Hf2Cs2O5 in #12 | r2SCAN0 | high-frequency dielectric constant ε∞ 2.99 | lowest optical phonon frequency at Γ 39 cm-1 | highest optical phonon frequency for q → 0 including the nonanalytic term 840 cm-1